| crystal | symmetry | method | result |
|---|---|---|---|
| IrNi2Sn4 | R-3m | DFT-r2SCAN | nearest neighbours (Ni–Sn) 2.57 Å; nearest neighbours (Ni–Ir) 2.64 Å; nearest neighbours (Ir–Sn) 2.70 Å |
| La2Mg4PtRh | Amm2 | DFT-r2SCAN | nearest neighbours (Mg–Rh) 2.75 Å; nearest neighbours (La–Rh) 2.76 Å; nearest neighbours (Mg–Pt) 2.80 Å; nearest neighbours (La–Pt) 2.96 Å |
| Y2SnN | P63/mmc | DFT-r2SCAN | nearest neighbours (Y–N) 2.43 Å; nearest neighbours (Y–Sn) 3.24 Å |
| KBaAmWO6 | F-43m | DFT-r2SCAN | nearest neighbours (W–O) 1.93 Å; nearest neighbours (Am–O) 2.31 Å; nearest neighbours (Ba–O) 3.00 Å; nearest neighbours (K–O) 3.00 Å |
| InPt6Sc | P4/mmm | DFT-r2SCAN | nearest neighbours (Pt–Pt) 2.80 Å; nearest neighbours (Sc–Pt) 2.80 Å; nearest neighbours (Pt–In) 2.83 Å |
| Co3Ni6Pt | P21/m | DFT-r2SCAN | nearest neighbours (Co–Co) 2.40 Å; nearest neighbours (Co–Ni) 2.41 Å; nearest neighbours (Ni–Ni) 2.42 Å; nearest neighbours (Ni–Pt) 2.49 Å |
| LaRh2Sn | Pmmn | DFT-r2SCAN | nearest neighbours (Rh–Sn) 2.67 Å; nearest neighbours (La–Rh) 2.99 Å |
| AuCrGeSe3 | Cmcm | DFT-r2SCAN | nearest neighbours (Au–Se) 2.46 Å; nearest neighbours (Cr–Se) 2.55 Å; nearest neighbours (Ge–Se) 2.62 Å |
| CuMgSc2 | P4/mmm | DFT-r2SCAN | nearest neighbours (Sc–Cu) 2.78 Å; nearest neighbours (Sc–Mg) 3.24 Å |
| La3OPd | Pnma | DFT-r2SCAN | nearest neighbours (La–O) 2.58 Å; nearest neighbours (La–Pd) 2.97 Å |
| SrCa2Ge | Cmcm | DFT-r2SCAN | nearest neighbours (Ca–Ge) 3.10 Å; nearest neighbours (Sr–Ge) 3.40 Å |
| NbNi2Sb | P63/mmc | DFT-r2SCAN | nearest neighbours (Ni–Ni) 2.41 Å; nearest neighbours (Ni–Sb) 2.52 Å; nearest neighbours (Ni–Nb) 2.68 Å |
| CSb3Ti5 | P63/mcm | DFT-r2SCAN | nearest neighbours (Ti–C) 2.18 Å; nearest neighbours (Ti–Ti) 2.75 Å; nearest neighbours (Ti–Sb) 2.78 Å |
| AgMg6Rh2 | P42/mnm | DFT-r2SCAN | nearest neighbours (Mg–Ag) 2.70 Å; nearest neighbours (Mg–Rh) 2.80 Å |
| Al2CaPt3 | P6/mmm | DFT-r2SCAN | nearest neighbours (Pt–Al) 2.53 Å; nearest neighbours (Ca–Al) 3.23 Å |
| Au3Pd2 | Cmcm | DFT-r2SCAN | nearest neighbours (Pd–Au) 2.80 Å |
| AlFe3 | Immm | DFT-r2SCAN | nearest neighbours (Fe–Fe) 2.44 Å; nearest neighbours (Fe–Al) 2.53 Å |
| CoLa2 | P-1 | DFT-r2SCAN | nearest neighbours (La–Co) 2.45 Å |
| AgCl6Cs2Hg | I4/mmm | r²SCAN+rVV10 | nearest neighbours (Hg–Cl) 2.41 Å; nearest neighbours (Ag–Cl) 2.46 Å; nearest neighbours (Cs–Cl) 3.72 Å |
| AlGa2Sc3 | Cmmm | DFT-r2SCAN | nearest neighbours (Sc–Ga) 2.86 Å; nearest neighbours (Sc–Al) 2.90 Å |
| CrFrO7V2 | P2/c | r²SCAN+U | nearest neighbours (V–O) 1.61 Å; nearest neighbours (Cr–O) 1.95 Å; nearest neighbours (Fr–O) 3.09 Å |
| CePtSi | I41md | DFT-r2SCAN | nearest neighbours (Pt–Si) 2.42 Å; nearest neighbours (Ce–Pt) 3.17 Å |
| O13Ti10 | C2/m | r²SCAN+U | nearest neighbours (Ti–O) 2.02 Å |
| Ge2Rh3Y | P6/mmm | DFT-r2SCAN | nearest neighbours (Rh–Ge) 2.47 Å; nearest neighbours (Y–Ge) 3.21 Å |
| BaK2O7Ta2 | I4/mmm | DFT-r2SCAN | nearest neighbours (Ta–O) 1.84 Å; nearest neighbours (K–O) 2.72 Å; nearest neighbours (Ba–O) 2.84 Å |
| CdGeKP2 | P-1 | r²SCAN+rVV10 | nearest neighbours (Ge–P) 2.34 Å; nearest neighbours (Cd–P) 2.55 Å; nearest neighbours (K–P) 3.23 Å |
| AsHfLi2P | P3m1 | DFT-r2SCAN | nearest neighbours (Li–P) 2.45 Å; nearest neighbours (Li–As) 2.48 Å; nearest neighbours (Hf–P) 2.67 Å |
| As4HfNi2Pd2Zr2 | Pm | DFT-r2SCAN | nearest neighbours (Ni–As) 2.37 Å; nearest neighbours (Pd–As) 2.47 Å; nearest neighbours (Zr–As) 2.61 Å; nearest neighbours (Hf–As) 2.71 Å |
| GeRh4Si3 | Pm | DFT-r2SCAN | nearest neighbours (Rh–Si) 2.40 Å; nearest neighbours (Rh–Ge) 2.47 Å |
| KNa5P2 | Immm | r²SCAN+rVV10 | nearest neighbours (Na–P) 2.74 Å; nearest neighbours (K–P) 3.63 Å |
| LaIn3Te4 | R-3m | r²SCAN+rVV10 | nearest neighbours (In–Te) 3.09 Å; nearest neighbours (La–Te) 3.22 Å |
| BeCl4NaRb | P21/m | r²SCAN+rVV10 | nearest neighbours (Be–Cl) 2.00 Å; nearest neighbours (Na–Cl) 2.73 Å; nearest neighbours (Rb–Cl) 3.17 Å |